Computed values

SrZnBi2 (I4/mmm), (107) surface | r2SCAN+rVV10 | WF: 3.50 eV